HSE06@PBE gives the (010) surface of SnGeTe2 (space group Cm) (4.3 Å film) an ionisation energy of 4.48 eV. PBE+D3(BJ) gives a BaS2(001) slab (space group Cmcm) (9.0 Å film) an ionisation energy of 3.39 eV. DFT (PBE) gives a SnGeSSe(11-20) slab (space group R3m) (8.0 Å film) an ionisation energy of 4.59 eV. PBE+D3(BJ) predicts that a nanosheet of HfZrS4 (space group P2/m) (2 layers) has an ionisation energy of 6.35 eV.